Computed values

Formula  Symmetry  Case  Functional  Remark  ΔHf [eV per atom]  measured
VWS3Se  P3m1  -  HSE06+D3(BJ)  -  -0.98  -
MnAl6Ge2  P-62m  -  OFR2  -  -0.04  -
Hf6CoSe2  P-62m  -  GGA-PBEsol  -  -0.67  -
MgPt2Ni  P4/mmm  FM  HSE  doubtful: it includes the strain energy of another functional's geometry  -0.66  -
scheelite-type yttrium vanadate  -  -  revTPSS  doubtful: it includes the strain energy of another functional's geometry  -2.95  -
Fe7Al  I4/mmm  -  WC  doubtful: it includes the strain energy of another functional's geometry  -0.08  -
TiNb2Ge2  P4/mbm  -  PET-OMat-S (machine-learned potential)  -  -0.54  -
Rh6FeCuGa8  I4/mmm  -  GGA-PBEsol  -  -0.54  -
WMoS4  P-6m2  P-6m2 chemical order, 50% hetero-pairs  rev-vdW-DF2  -  -1.00  -
SnCdSSe  P2/m  -  MACE-MPA-0 (machine-learned potential)  -  -0.45  -
HfZr3Co4Ni4In4  P-43m  -  LAK  doubtful: it includes the strain energy of another functional's geometry  -0.32  -
Cu4PbSiS4Se2  Cm  -  r²SCAN  -  -0.40  -
LiCdPS4  I-4  -  LDA  doubtful: it includes the strain energy of another functional's geometry  -0.68  -
HfTiNbGe  P4mm  -  r2SCAN+SOC  -  -0.38  -
Mg2Sc2Ti  I4/mmm  -  OFR2  -  -0.01  -
Zr4CN  Cmmm  -  GGA-PBEsol  -  -1.03  -
BaCaAg2As2  P-3m1  -  LDA  doubtful: it includes the strain energy of another functional's geometry  -0.85  -
Hg3Sn2Se5  I4/mmm  -  r²SCAN  -  -0.25  -
ScB4N5  Imm2  -  LDA  -  -1.32  -
zinc-blende tantalum(IV) carbide  -  -  r²SCAN  -  -0.25  TaC (Fm-3m): formation enthalpy -34.3 kcal/mol (298 K)
ScWCo  Imma  -  GGA-PBEsol  -  -0.14  -
Ca4ZnO5  I4  -  MACE-MPA-0 (machine-learned potential)  -  -2.73  -
Li2Y2SiS6  Cc  -  LDA  doubtful: it includes the strain energy of another functional's geometry  -1.55  -
LiSbS2  Pnma  -  r2SCAN+D3(BJ)  -  -0.86  -
Ni5Cu7  Cmmm  -  BEEF-vdW  doubtful: it includes the strain energy of another functional's geometry  0.05  -
tungsten(IV) telluride (WTe2)  P63/mmc  -  SevenNet-l3i5 (machine-learned potential)  doubtful: it includes the strain energy of another functional's geometry  -0.07  WTe2 (Pmn21): formation enthalpy -38 kJ/mol, or -0.131 eV/atom (single crystal, 298.15 K, fluorine combustion calorimetry)
Hf3SSe3Te2  P3m1  -  HSE06+D3(BJ)  doubtful: it includes the strain energy of another functional's geometry  -1.38  -
NaAs4N3O6  P6/mmm  -  HSE06+D3(BJ)  doubtful: it includes the strain energy of another functional's geometry  -0.88  -
Ni2AgCu2In  P3m1  -  GGA-PBEsol  -  0.04  -
SnGeS3  P-31m  -  MS2  doubtful: it includes the strain energy of another functional's geometry  -0.33  -
BaPd3Ge  I4mm  -  MS-B86bl  doubtful: it includes the strain energy of another functional's geometry  -0.61  -
TiRh  P4/mmm  -  RPA@r2SCAN  -  -0.74  TiRh (phase not stated): formation enthalpy -143 kJ/mol (calorimetry at 1400 K, high-temperature mixing calorimetry)